According to BSE on r²SCAN, monoclinic Ho2O2(SO4) in #15 (element: O, site: O3) has a BSE depth of the lowest-energy O K-edge XAS peak below the CBM of 1.1 eV and an O K-edge XLD of 1.04 Mb.

According to BSE on r²SCAN, LuCuO3 in Pnma (element: O, site: O1) has a BSE depth of the lowest-energy O K-edge XAS peak below the CBM of 0.3 eV and an O K-edge XLD of 4.23 Mb.

According to BSE on r²SCAN, orthorhombic Sc3BO6 in #62 (element: O) has a BSE depth of the lowest-energy O K-edge XAS peak below the CBM of 1.1 eV and an O K-edge XLD of 1.52 Mb.

At the BSE on r²SCAN level, YAB (YAl3(BO3)4) in R32 (element: O, site: O1) shows a BSE depth of the lowest-energy O K-edge XAS peak below the CBM of 2.2 eV and an O K-edge XLD of 2.44 Mb.